Simulation summary

Task: estimate the optB88-vdW result for YScInN3 in P3m1.
Answer: calculated band gap 1.2 eV

Q: What does DFT-LDA give for cubic Pt3Hg in Pm-3m, no. 221 (+0.8% equibiaxial strain in (111))?
A: The wavenumber of the lowest-lying optical phonon at the Brillouin zone centre (negative if imaginary) is 102.5 cm-1.